1. TiNb3Al2C2 (P3m1): r²SCAN wavelength of the dip in R(λ) 560 nm, dip reflectivity R_dip 43 %
2. Cr2AlC (R3m): r²SCAN bulk modulus K 169 GPa [experiment: Cr2AlC (MAX phase, P63/mmc): bulk modulus = 165 GPa]
3. K2Na2HgAs2 (R-3m): r2SCAN+rVV10 volume per atom 32.7 Å³ per atom
4. Sr2ZrTaO6 (C2/m): r²SCAN unscreened Drude ħω_p 3.52 eV, lowest of the three principal unscreened plasma energies 3.39 eV, lowest-energy plasmon 1.69 eV, energy width of the transparent range above the plasmon 3.56 eV, αs (opaque sample) 58 %, daylight transmittance of a 10 nm film 95 %